Calculated properties

Au2SbTe (space group P-6m2), on the lattice of Cu2SbTe by WC (remark: doubtful) → average band velocity magnitude at EF 11.25 10⁵ m/s
TaAl (space group Cmcm) by DFT-PBEsol (remark: doubtful) → average band velocity magnitude at EF 4.893 10⁵ m/s
TaRuNiAl (space group F-43m) by rMS-RPBEl → average band velocity magnitude at EF 3.314 10⁵ m/s
W2IrRu (space group Cmmm) by optB88-vdW (remark: doubtful) → average band velocity magnitude at EF 5.512 10⁵ m/s
PdNi2Sn (space group P4/mmm) by DFT (LDA) → average band velocity magnitude at EF 1.765 10⁵ m/s
L12 TiPd3 (space group Pm-3m), -1.5% biaxial strain in the (111) plane by DFT-HSE06 → average band velocity magnitude at EF 3.259 10⁵ m/s, ΔE vs. the undeformed cell 8.632 meV per atom, half-trace of the in-plane stress tensor (compression negative) -6.455 GPa
CaSn2Sb (space group P4/mmm), -4.5% biaxial strain in the (001) plane by DFT (LDA) (remark: doubtful) → average band velocity magnitude at EF 8.489 10⁵ m/s, ΔE vs. the undeformed cell 31.05 meV per atom
Ag3Cu (space group Pm-3m) by DFT-r2SCAN (remark: doubtful) → average band velocity magnitude at EF 10.41 10⁵ m/s
Nb2CN (space group P3m1) by DFT-PBEsol (remark: doubtful) → average band velocity magnitude at EF 3.343 10⁵ m/s
Pt2MgGa (space group P4/mmm), on the lattice of Pt2AgGa by DFT (LDA) (remark: doubtful) → average band velocity magnitude at EF 8.974 10⁵ m/s
TaMoCo2 (space group Pmmm) by DFT-PBEsol (remark: doubtful) → average band velocity magnitude at EF 3.696 10⁵ m/s
Cd2AgZn (space group Pm) by DFT-PBEsol (remark: doubtful) → average band velocity magnitude at EF 11.23 10⁵ m/s
InZn2 (space group C2/m) by vdW-DF-cx (remark: doubtful) → average band velocity magnitude at EF 14.70 10⁵ m/s
AuAs (space group P-3m1) by DFT-HSE06 (remark: doubtful) → average band velocity magnitude at EF 9.328 10⁵ m/s
dizirconium carbide (Zr2C) (space group P-3m1) by DFT-PBEsol (remark: doubtful) → average band velocity magnitude at EF 2.877 10⁵ m/s
BaIrNiCu (space group R3m), +0.8% biaxial strain in the (0001) plane by DFT-r2SCAN (remark: doubtful) → average band velocity magnitude at EF 2.931 10⁵ m/s